Calculated properties

We ran AM05 on Tl4SbBi3 in P-43m and found that its DOS within ~0.2 eV of E_F is 0.182 states/eV per atom.
When NiAuO2 in No. 194 (in the AuRhO2 lattice) is calculated with r2SCAN, the DOS within ~0.2 eV of E_F is 0.475 states/eV per atom, the spin polarisation near the Fermi level is 71.12 % and the largest atomic spin magnetic moment is 1.241 μB.
We ran MGGAC on IrRuSrSe6 in No. 149 and found that its DOS within ~0.2 eV of E_F is 0.453 states/eV per atom.
When Hf3TiN in Pm-3m is calculated with HSE06, the DOS within ~0.2 eV of E_F is 0.765 states/eV per atom.
When Sc2InC in R-3m is calculated with PBEsol, the DOS within ~0.2 eV of E_F is 0.547 states/eV per atom, the average v_F is 3.333 10⁵ m/s, the polarization-averaged intraband plasma energy is 3.350 eV, the in-plane Drude plasma frequency is 3.993 eV, the c-axis Drude plasma frequency is 1.336 eV and the (ρλ)_avg over directions is 24.59 10⁻¹⁶ Ω m².
We ran WC on NbZrCO in No. 123 and found that its DOS within ~0.2 eV of E_F is 0.387 states/eV per atom and its average v_F is 7.472 10⁵ m/s.
When PtV in No. 221 is calculated with r2SCAN+SOC, the DOS within ~0.2 eV of E_F is 1.211 states/eV per atom, the largest atomic spin magnetic moment is 2.042 μB, the largest magnitude of the atomic orbital moment μ_L is 0.057 μB and the total energy with respect to the Pmma structure is 214.3 meV atom⁻¹.
We ran r2SCAN on BSi2Sb in No. 122 and found that its DOS within ~0.2 eV of E_F is 0.041 states/eV per atom, its Hill-averaged shear modulus G_H is 76.09 GPa, its Young's modulus (Voigt–Reuss–Hill average) is 181.2 GPa, its C11 is 181.0 GPa, its C12 is 54.41 GPa and its C13 is 60.46 GPa.
When AlZn2Mo in No. 123 (+3% shear deformation between [100] and [001]) is calculated with r2SCAN, the DOS within ~0.2 eV of E_F is 0.552 states/eV per atom, the average v_F is 3.775 10⁵ m/s, the E_strain is 4.422 meV atom⁻¹ and the shear stress is 3.280 GPa.
We ran LDA on Ag3Co in I4/mmm (remark: not the ground state) and found that its DOS within ~0.2 eV of E_F is 1.576 states/eV per atom, its average v_F is 1.743 10⁵ m/s, its spin polarisation near the Fermi level is -81.93 % and its largest atomic spin magnetic moment is 1.617 μB.
When In4NP3 in No. 160 (+3% equibiaxial strain in (0001)) is calculated with BLYP (remark: doubtful: the average over energy may be far from the value at the Fermi level itself, and can even change the other way), the DOS within ~0.2 eV of E_F is 0.057 states/eV per atom.
When Ni2Ir3 in No. 12 is calculated with HISS, the DOS within ~0.2 eV of E_F is 0.538 states/eV per atom.
We ran OFR2 on Cu3Au-type Pt3Mn and found that its DOS within ~0.2 eV of E_F is 0.765 states/eV per atom, its average v_F is 4.328 10⁵ m/s, its spin polarisation near the Fermi level is 21.45 % and its largest atomic spin magnetic moment is 3.864 μB. When it is measured, the ordered moment is 3.6 μB (Cu3Au type, for Mn, 77 K, atomically ordered).
When PtZrSe2Te2 in No. 156 ([11-20] axis strained uniaxially by -0.75%) is calculated with optB88-vdW, the DOS within ~0.2 eV of E_F is 0.231 states/eV per atom.
When Cu4ZrLi in No. 216 is calculated with HSE06, the DOS within ~0.2 eV of E_F is 0.441 states/eV per atom, the Hill-averaged shear modulus G_H is 51.05 GPa, the Young's modulus (Voigt–Reuss–Hill average) is 131.8 GPa, the C11 is 154.4 GPa, the C12 is 80.67 GPa and the C44 is 63.51 GPa.
We ran HSEsol on In3GaAs4 in No. 10 (under 1.5 GPa) and found that its DOS within ~0.2 eV of E_F is 0.269 states/eV per atom.
When Tl2In in No. 139 is calculated with PBEsol, the DOS within ~0.2 eV of E_F is 0.444 states/eV per atom and the average v_F is 9.641 10⁵ m/s.
We ran r2SCAN on FeCr2S4 in C2/m and found that its DOS within ~0.2 eV of E_F is 0.598 states/eV per atom.
We ran PBEsol on CoLuPO in No. 129 (+0.75% equibiaxial strain in (001)) and found that its DOS within ~0.2 eV of E_F is 0.304 states/eV per atom, its spin polarisation near the Fermi level is 19.79 %, its largest atomic spin magnetic moment is 0.448 μB, its E_strain is 1.191 meV atom⁻¹ and its average in-plane normal stress (+ tensile, − compressive) is 1.904 GPa.
We ran HISS+SOC on SrMg2InSn in I4mm and found that its DOS within ~0.2 eV of E_F is 0.204 states/eV per atom.
We ran HSE06 on Cd2InN in R-3m and found that its DOS within ~0.2 eV of E_F is 0.249 states/eV per atom and its average v_F is 6.786 10⁵ m/s.
We ran optB88-vdW on TiHfCSi in No. 31 and found that its DOS within ~0.2 eV of E_F is 0.358 states/eV per atom.
We ran vdW-DF-cx on CuAu2Mg3 in No. 65 and found that its DOS within ~0.2 eV of E_F is 0.270 states/eV per atom.
When CaRhNiGa2 in I-4m2 is calculated with r2SCAN, the DOS within ~0.2 eV of E_F is 0.406 states/eV per atom, the polarization-averaged intraband plasma energy is 4.604 eV, the in-plane Drude plasma frequency is 4.192 eV, the (ρλ)_avg over directions is 14.52 10⁻¹⁶ Ω m² and the product of resistivity and electron mean free path in the ab plane is 16.51 10⁻¹⁶ Ω m².
When PbSnGe2 in No. 26 ((001) in-plane biaxial strain of +1.6%, no out-of-plane cell relaxation) is calculated with r2SCAN+rVV10, the DOS within ~0.2 eV of E_F is 0.070 states/eV per atom, the E_strain is 5.782 meV atom⁻¹ and the average in-plane normal stress (+ tensile, − compressive) is 1.887 GPa.
We ran r2SCAN+rVV10 on VWS3Se in No. 156 and found that its DOS within ~0.2 eV of E_F is 0.210 states/eV per atom, its spin polarisation near the Fermi level is -67.11 % and its largest atomic spin magnetic moment is 0.943 μB.
When BiZnCu in No. 63 is calculated with HSE06, the DOS within ~0.2 eV of E_F is 0.248 states/eV per atom.
We ran HSE06 on InAuTe4 in No. 12 and found that its DOS within ~0.2 eV of E_F is 0.101 states/eV per atom.
When Ni2ZnCa2 in No. 71 ((100) in-plane biaxial strain of +1.6%, no out-of-plane cell relaxation) is calculated with HSEsol, the DOS within ~0.2 eV of E_F is 0.379 states/eV per atom, the E_strain is 3.640 meV atom⁻¹ and the average in-plane normal stress (+ tensile, − compressive) is 1.932 GPa.
We ran LDA+SOC on AlAg2Pd2 in No. 139 and found that its DOS within ~0.2 eV of E_F is 0.275 states/eV per atom.
When Cu2AuNi in No. 160 is calculated with HISS, the DOS within ~0.2 eV of E_F is 0.278 states/eV per atom, the spin polarisation near the Fermi level is -18.99 % and the largest atomic spin magnetic moment is 1.214 μB.
We ran LDA on SnAu7 in No. 225 and found that its DOS within ~0.2 eV of E_F is 0.310 states/eV per atom.